First-principles data

We ran PBEsol on Ni₄GePt (P6̄m2) and found that its density of electronic states g(E) within roughly 0.2 eV on either side of the Fermi level is 1.319 states/eV per atom.

We ran PBE on Li₄CaCdSn₂ (R3̄m) and found that its density of electronic states g(E) within roughly 0.2 eV on either side of the Fermi level is 0.273 states/eV per atom.